Simulation summary

ScInAl2N4 in P3m1 by GGA-PBEsol => total (electronic + ionic) dielectric constant 11
Ta₂NbMoC₂ in P3m1, #156 by GGA-PBEsol => formation energy -0.5 eV per atom
CoRh in Cmcm by GGA-PBEsol (remark: not the ground state) => formation energy 0.1 eV per atom
TaSn₂Se₆ in P3̄m1, #164 by PBE+D3(BJ) => V/N 24 Å³ per atom